Calculated properties

When Ba6Zn2HgIn3 (Immm) is calculated with DFT-PBEsol, the formation energy is -0.4 eV atom⁻¹.